Computed values

compound, space group, theory, remark, heat of formation [eV atom⁻¹]
In4Al3P2Sb5, R3m, MACE-MPA-0 (machine-learned potential), -, -0.14
orthorhombic In₃PAs₂, "Cmc2₁, #36", r2SCAN, -, -0.38
RbMoTeO6, P312, PBEsol, -, -1.62
trigonal Mo₂TiSe₆, "P3m1, #156", r2SCAN, doubtful: it includes the strain energy of another functional's geometry, -0.87
trigonal Sb₃AlAs₄, "P3m1, #156", AM05, -, 0.07
tetragonal GaBiAg₂Te₄, "I4̄, #82", MACE-MPA-0 (machine-learned potential), -, -0.19
LaAgCdAs2, P3m1, RPA@r2SCAN, -, -0.74
Ti2Ni2GeSi, P4mm, r2SCAN-L, -, -0.66
rhombohedral aluminium monoxycarbide (Al₂CO), "R3̄m, #166", PBEsol, -, -1.29
monoclinic GaYSc₂N₄, "C2/m, #12", r2SCAN, -, -1.52
monoclinic PdCsBr₃, "C2/m, #12", LDA, -, -1.18
orthorhombic AgAu₂SrGe, "Imm2, #44", HSE06, -, -0.41
hexagonal AuHf₄GeN₂, "P6̄m2, #187", LAK, doubtful: it includes the strain energy of another functional's geometry, -1.10
YAgTe2, Pmm2, r2SCAN, -, -1.00
tetragonal PbBaCl₄, "P4/mmm, #123", SevenNet-0 (machine-learned potential), -, -1.96
monoclinic ordered ZnTe₀.₂₅S₀.₇₅, "Pm, #6", OFR2, doubtful: it includes the strain energy of another functional's geometry, -0.70